DFT results

formula  space group  case  theory  remark  result
substitutional O impurity at a lattice site 4.2 Å beneath the (0001) surface of Ru  -  O displaced from the lattice site after relaxation  r2SCAN+rVV10 on rescaled rev-vdW-DF2 geometries  the same calculation in rev-vdW-DF2 missed its lab check on pure metals  E_f(O_Ru) referenced to H₂O(g) − H₂(g) and solid Ru 3.85 eV
cubic intermetallic AuAl₂  Fm3̄m, cubic  fluorite lattice, pulled along [111], free to deform laterally and in shear  DFT-r2SCAN  -  true stress in tension at 1% strain 1.33 GPa; true stress in tension at 2.5% strain 3.25 GPa; true stress in tension at 5% strain 6.49 GPa; true stress in tension at 7.5% strain 9.63 GPa; true stress in tension at 10% strain 12.2 GPa; true stress in tension at 12.5% strain 14.3 GPa
strained Si(001)-2x1:H (+3.0% in-plane, negative for compression)  -  neutral Sn atom on Si's site, 2.51 nm² supercell  r2SCAN+rVV10  this method missed its lab check  ΔE_seg (L9 → L1, surface layer), <0 favourable -0.01 eV; E_seg(9→2), negative = favourable -0.19 eV; ΔE_seg (L9 → L3, trough site between dimer rows), <0 favourable -0.33 eV; third-layer segregation energy under a dimer row, referenced to the ninth layer, negative if favourable 0.15 eV; segregation energy to the 4th atomic layer from the 9th, between the dimer rows (negative = energetically favored) -0.21 eV; energy change on moving the atom from the ninth to the fourth layer, beneath a dimer row 0.18 eV
layered hexagonal AlN doped with 8.33 cat% La, held flat  -  zero pressure, one Al₄₄La₄N₄₈ SQS  DFT (LDA)  not checked against measurements  energy relative to the wurtzite-type (B4) structure 229.8 meV per formula unit
cyclo[CCHCHCHCH] adsorbed on Si-terminated C54-TiSi2(111)  -  -  rev-vdW-DF2  the surface itself rearranges  shortest adsorbate-to-substrate C–Si bond distance 1.83 Å; shortest adsorbate-to-substrate C–Ti bond distance 2.31 Å; maximum C–C bond distance in the adsorbate 1.44 Å; internal C-H bond length of the adsorbate 1.09 Å
amorphous indium gallium zinc oxide with an atomic ratio of In:Ga:Zn = 3:1:1  -  O atom (bonded to 2 In, 1 Ga and 1 Zn; 2.73 Å from the defect) at an O vacancy (charge +2; the missing O was bonded to 1 In and 2 Ga; nearest metals Ga at 2.0 Å, In at 2.1 Å, Ga at 2.3 Å, Zn at 2.7 Å and In at 3.4 Å)  HSE06 on r2SCAN geometries  such values missed their lab check; a learned potential made the glass  electric quadrupole coupling constant C_Q of the O-17 nucleus -3.78 MHz
antimony-doped SnO₂ (space group P42/mnm) with 4.17% of the tin substituted (1.1×10²¹ dopant atoms/cm³)  -  periodically doped with neutral impurities, r2SCAN cell parameters from before doping, excluding SOC  HSE06 on r2SCAN geometries  not checked against measurements  folding-corrected band slope dE/dk at the Fermi surface relative to the undoped band's 1.03; spectral weight of the band crossing EF after unfolding 94 %; Sb-projected weight of the band at EF 7.1 %; host band weight on the substitution site before doping (at the Fermi surface) 2.3 %
hydroxylated α-Al₂O₃(0001) with 15.3 bridging OH/nm²  -  reaction O-H* + MoF6 → O-MoF5* + HF (first ligand exchange), 1.37 nm² supercell  transition-state theory on ωB97M-V//r2SCAN+rVV10  r2SCAN+rVV10 missed its lab check on barriers  base-10 logarithm of the per-site rate (s⁻¹, per free site) of barrier crossing from the gas at 1 Torr and 400 °C 4.3; log10 of the rate constant in s⁻¹ from an intermediate at 100 °C 10.2; log10 of the rate constant in s⁻¹ from an intermediate at 200 °C 11.0; log10 of the rate constant in s⁻¹ from an intermediate at 300 °C 11.5; log10 of the rate constant in s⁻¹ from an intermediate at 400 °C 11.8
glassy HfO₂  -  one He atom, diffusion bottleneck in one simulation cell, ring of 4 Hf + 4 O, center 1.2 Å from the nearest unperturbed host atom, closest contact d(He–Hf) = 2.06 Å  PBE0-D3(BJ) on r2SCAN+rVV10 geometries  not checked against measurements; a learned potential made the glass; bonds of the glass change  energy barrier for permeation from the gas phase to the highest saddle point on the most favourable path through the glass 1.85 eV; migration barrier from the lowest-energy site to the highest saddle point on the most favorable path through the glass 1.65 eV
monoclinic HfZrO₄ (hafnium zirconium oxide)  Pc, monoclinic  F_O–Ga_Hf complex, 0 charge state, polar o-phase, Hf and Zr ordered on alternate (001) planes, O site with O–Hf = 2.04–2.13 Å (×2) and O–Zr = 2.17 Å (×1)  DFT-r2SCAN  -  Bader charge of one O atom 4.0 Å from the defect center -1.34 e; Bader charge of one Zr atom 4.4 Å from the defect center 2.68 e; Bader charge of one Hf atom 4.6 Å from the defect center 2.66 e; Bader charge of one O atom 4.9 Å from the defect center -1.34 e; Bader charge of one O atom 5.5 Å from the defect center -1.33 e
the reaction IrCp(CO)* → Ir(Cp)* + CO* on Ir(111)  -  -  optB88-vdW//rev-vdW-DF2  the same calculation in rev-vdW-DF2 missed its lab check  activation energy from the adsorbed reactant 0.05 eV
tetragonal (P4mm) PbTiO₃(001) sandwiched between short-circuited Pt(001) electrodes  -  17 cation planes thick, ending in PbO, fcc Pt strained to fit the film, abrupt single-domain model, with La in place of all the outermost cations at its top interface, polarized away from the top interface, planes counted from the interface that the polarization points away from  r2SCAN+rVV10  not checked against measurements  layer-resolved out-of-plane cation–anion polar shift (cation layer 1) 0.22 Å; layer-resolved out-of-plane cation–anion polar shift (cation layer 2) 0.29 Å; layer-resolved out-of-plane cation–anion polar shift (cation layer 3) 0.43 Å; layer-resolved out-of-plane cation–anion polar shift (cation layer 4) 0.30 Å; layer-resolved out-of-plane cation–anion polar shift (cation layer 5) 0.41 Å; layer-resolved out-of-plane cation–anion polar shift (cation layer 6) 0.30 Å